Computed values

α-GaN, Cd–Zn complex (Cd_Ga–Zn_Ga), charge 0, spin 1, about C1 symmetry, nucleus: Cd with 4 N at 2.12 to 2.23 Å, part of the defect, 2.17 Å from the atom with the most spin by HSE06 (remark: the isotropic part lacks core polarization) => A_iso(¹¹¹Cd) 397 MHz, b(¹¹¹Cd) [A∥ = a + 2b] 20.1 MHz
rutile SnO₂, Cd on the Sn site, charge 0, spin 1, about D2h symmetry, nucleus: Cd with 6 O at 2.12 to 2.15 Å, part of the defect, 2.15 Å from the atom with the most spin by r2SCAN on HSE06 geometries (remark: the isotropic part lacks core polarization) => A_iso(¹¹¹Cd) 325 MHz, b(¹¹¹Cd) [A∥ = a + 2b] 6.52 MHz